First-principles data

Task: estimate the r2SCAN, for the best-conducting or the mean polarisation result for Bi3 O4 Sr2 Te1 Y4 in P4/mmm.
Answer: lowest plasmon energy (best-conducting or mean polarization) 2.09 eV

Q: What does r2SCAN+rVV10, for the best-conducting or the mean polarisation give for thulium monosulphide (TmS) in Fm$\bar{3}$m?
A: The lowest plasmon energy (best-conducting or mean polarization) is 3.25 eV.

Q: What does r2SCAN, for the best-conducting or the mean polarisation give for C1 O3 Sc4 in R$\bar{3}$m (remark: above a zero of ε1 at 2.47 eV that is too damped to count)?
A: The lowest plasmon energy (best-conducting or mean polarization) is 13.36 eV.

Task: estimate the r2SCAN, for the best-conducting or the mean polarisation result for 1T-TaS2 in P-3m1 (remark: above a zero of ε1 at 2.75 eV that is too damped to count).
Answer: lowest plasmon energy (best-conducting or mean polarization) 21.87 eV

Task: estimate the r2SCAN, for the best-conducting or the mean polarisation result for iridium ditelluride (IrTe$_{2}$) in Pnnm (remark: above a zero of ε1 at 1.22 eV that is too damped to count).
Answer: lowest plasmon energy (best-conducting or mean polarization) 20.33 eV

Q: What does r2SCAN, for the best-conducting or the mean polarisation give for As1 Mn1 Pt1 in F$\bar{4}$3m (remark: above a zero of ε1 at 1.46 eV that is too damped to count)?
A: The lowest plasmon energy (best-conducting or mean polarization) is 14.67 eV.

Q: What does r2SCAN+rVV10, for the best-conducting or the mean polarisation give for Br2 Na7 S1 in P4/mmm?
A: The lowest plasmon energy (best-conducting or mean polarization) is 2.36 eV.

Task: estimate the r2SCAN, for the best-conducting or the mean polarisation result for Si13C14P in R3.
Answer: lowest plasmon energy (best-conducting or mean polarization) 1.28 eV